First-principles data

| compound | symmetry | system | expt. | theory | remark | vacuum work function [eV] |
|---|---|---|---|---|---|---|
| RhPtAl2 | P4/mmm | (110) surface, 8.8 Å film | - | LDA | - | 4.81 |
| WSSe | - | Bi incorporated on the Se sublattice (BiSe) in a sheet, 25% Bi | - | PBE | doubtful | 4.51 |
| Sr2LaTaAs4 | C2/m | (100) surface, 21.4 Å film | - | vdW-DF2 | - | 1.18 |
| WTaTe2S2 | - | 2D sheet | - | LDA+SOC | doubtful | 5.23 |
| intermetallic CaCd3(111) surface | Pm-3m | 13.2 Å film | - | revPBE | - | 2.80 |
| hcp Y | P63/mmc | (10-10) surface, 6.2 Å film | Y (hcp, P63/mmc): work function = 3.1 eV (polycrystal) | r2SCAN | - | 3.32 |
| ordered Zr0.5Ti0.5Se2 | P2/m | 2D sheet, 1 layer | - | r2SCAN | - | 5.44 |
| HfZrN2 | P4/mmm | (110) surface, 11.3 Å film | - | PBE | - | 2.18 |
| SnGe2 | P-3m1 | (10-11) surface, 10.5 Å film, hydrogen-capped | - | r2SCAN | - | 4.24 |
| intermetallic Fe2PtPd(110) surface | Pmmm | 8.7 Å film | - | PBEsol | - | 5.02 |
| ordered Mg1.5Zn0.5In(010) surface | P-62m | 9.9 Å film | - | PBE | - | 3.63 |
| intermetallic NiIn2(101) surface | I4/mcm | 10.5 Å film | - | RPBE | - | 4.03 |
| lithium silver hydride LiAgH3 | R3c | (11-20) surface plane, 7.5 Å film | - | PBE | - | 4.38 |
| intermetallic RuFe2Ni(110) surface | P4/mmm | 4.2 Å film | - | PBE | - | 4.70 |
| ZrSeTe | P3m1 | 2D sheet, 2 layers | - | optB86b-vdW | doubtful | 5.05 |
| strontium copper arsenide SrCu4As2 | R-3m | (10-10) surface plane, 3.6 Å film | - | r2SCAN | - | 3.80 |
| CrAgSeTe(11-20) surface | R3m | 8.6 Å film | - | PBEsol | - | 5.08 |
| OsPt4 | R-3m | (10-11) surface, 9.5 Å film | - | PBEsol | - | 5.57 |
| titanium niobium nitride TiNbN2 | I41/amd | (001) surface plane, 8.6 Å film | - | optB86b-vdW | - | 3.15 |
| LiZrSiP | P4/nmm | (100) surface, 5.3 Å film | - | PBE | - | 4.11 |
| titanium aluminum carbide TiAlC2 | R-3m | (10-10) surface plane, 4.4 Å film | - | LDA | - | 3.95 |
| intermetallic MnFePtGa(110) surface | F-43m | 6.3 Å film | - | PBEsol | - | 4.62 |
| tin platinum telluride SnPtTe4 | C2/m | (100) surface plane, 21.9 Å film | - | PBEsol | - | 4.57 |
| intermetallic Fe2CoNi(110) surface | P4/mmm | 8.1 Å film | - | PBEsol | - | 4.88 |